Calculated properties

Task: estimate the optB88-vdW//rev-vdW-DF2 result for SiH₂CH₃(ads) → CH₃(ads) + SiH₂(ads) on C49-TiSi₂(021) (Si termination, a < c < b) (remark: the same calculation in rev-vdW-DF2 missed its lab check).
Answer: activation barrier from the adsorbed reactant 1.49 eV

Task: estimate the optB88-vdW//rev-vdW-DF2 result for cyclo[CH(O)CHCHCHCHCH](ad) → C₆H₆(ad) + O(ad) on ruthenium (0001) (remark: the same calculation in rev-vdW-DF2 missed its lab check).
Answer: activation barrier from the adsorbed reactant 0.43 eV

Q: What does optB88-vdW//rev-vdW-DF2 give for the decomposition of surface-bound CCHCHCHC to surface-bound CCHCHCC and hydrogen adatom on Cu(111) (remark: the same calculation in rev-vdW-DF2 missed its lab check; a much lower path may exist)?
A: The activation barrier from the adsorbed reactant is 1.84 eV.

Q: What does r2SCAN+rVV10//rev-vdW-DF2 give for the reaction CH2NCH2* → CH2NCH* + H* on Si-terminated tetragonal MoSi2(112) (remark: the same calculation in rev-vdW-DF2 missed its lab check)?
A: The activation barrier from the adsorbed reactant is 1.20 eV.

Q: What does RPBE//rev-vdW-DF2 give for splitting of chemisorbed CH₃NH into adsorbed CH₃N and a hydrogen adatom on Si-terminated WSi₂(112) with the tetragonal structure (remark: the surface itself rearranges)?
A: The activation barrier from the adsorbed reactant is 1.91 eV.

Q: What does RPBE//rev-vdW-DF2 give for the elementary step MoO(acac)* → O* + Mo(acac)* over Mo(321) (acac: acetylacetonate) (remark: the barrier may be far too high, as the path may not begin at the reactant's lowest pose)?
A: The activation barrier from the adsorbed reactant is 1.13 eV.

Task: estimate the RPBE//rev-vdW-DF2 result for CH₃CHCH₂* ⟶ CH₂CHCH₂* + H* at the Ni-terminated (100) facet of δ-phase Ni₂Si (lattice constants b < a < c).
Answer: activation barrier from the adsorbed reactant 0.82 eV and energy of the transition state relative to the gas-phase reactant 0.20 eV

Task: estimate the rev-vdW-DF2 result for the reaction Al(CH3)Cl* → AlCl* + CH3* on Al/Co-terminated CoAl(110) (remark: this method missed its lab check).
Answer: activation barrier from the adsorbed reactant 0.31 eV

Task: estimate the RPBE//rev-vdW-DF2 result for the reaction CF3* → CF2* + F* on Co(0001).
Answer: activation barrier from the adsorbed reactant 0.30 eV

Q: What does optB88-vdW//rev-vdW-DF2 give for the reaction Ir(MeCp)(cod)* → Ir(cyclo[CCH2CH2CHCHCH2CH2CH])(MeCp)* + H* on Ir(111) precovered with 1.2 (MeCp) per nm² (1.61 nm² cell, cod: 1,5-cyclooctadiene) (remark: the same calculation in rev-vdW-DF2 missed its lab check on clean surfaces' barriers; the barrier may be too high, as the path starts above the reactants' lowest state)?
A: The activation barrier from the adsorbed reactant is 1.08 eV.

Q: What does rev-vdW-DF2 give for NH* dissociation to H* and N* on HfN(100) with mixed Hf/N termination (remark: this method missed its lab check; the program warned about an electronic state)?
A: The activation barrier from the adsorbed reactant is 2.07 eV.

Task: estimate the r2SCAN+rVV10//rev-vdW-DF2 result for the bond-breaking step that turns adsorbed CH₃CCHC(CH₃)O into adsorbed CH₃CCHCCH₃ plus oxygen adatom on Al/Rh-terminated RhAl(110) (remark: the same calculation in rev-vdW-DF2 missed its lab check).
Answer: activation barrier from the adsorbed reactant 0.57 eV

Q: What does r2SCAN+rVV10//rev-vdW-DF2 give for the elementary step SiHF* + * → SiF* + H* on TaSi₂(101̄2) with Si termination (remark: the same calculation in rev-vdW-DF2 missed its lab check; the surface itself rearranges)?
A: The activation barrier from the adsorbed reactant is 0.08 eV.

Task: estimate the optB88-vdW//rev-vdW-DF2 result for SiH₃SiH₂* → SiH₃* + SiH₂* on Co/Si-terminated CoSi(100) with 12.8 Si/nm² preadsorbed (1.17 nm² cell) (remark: the same calculation in rev-vdW-DF2 missed its lab check on clean surfaces' barriers).
Answer: activation barrier from the adsorbed reactant 1.07 eV, reverse activation barrier from the separately adsorbed products 1.27 eV and energy of the transition state less that on the clean surface, both relative to the gas 2.20 eV

Q: What does optB88-vdW//rev-vdW-DF2 give for the reaction CH2CHCH* → CHCHCH* + H* on Si-terminated IrSi(011) (axes b < a < c) (remark: the same calculation in rev-vdW-DF2 missed its lab check)?
A: The activation barrier from the adsorbed reactant is 0.81 eV.

Q: What does rev-vdW-DF2 give for the reaction SiH3CH3* → CH3* + SiH3* on Si-terminated MnP-type RhSi(011) (axes b < a < c) (remark: this method missed its lab check)?
A: The activation barrier from the adsorbed reactant is 1.88 eV and the energy of the transition state relative to the gas-phase reactant is 1.39 eV.